| Formula | Case | Method | Remark | Core-level C 1s binding energy (from the vacuum level of the adsorbate-free surface, calibrated to one measured line) [eV] |
|---|---|---|---|---|
| amorphous SiO2 with 4.1 OH per nm² | C atom (in C2H6NSi; bonded to 3 H and N) of the adsorbed product of the step O-SiH(NMe2)2* → O-SiH(NMeCH2)* + HNMe2 (earlier: SiH(NMe2)3 binds at O-H and loses NMe2 as HNMe2), coverage 0.69 per nm² | HSE06 ΔSCF on r²SCAN+rVV10 geometries | its lab check passed, but had no case like this; one small patch, and a learned potential made the glass; the surface is metastable, as it has a lower form; the product may have lower forms | 291.40 |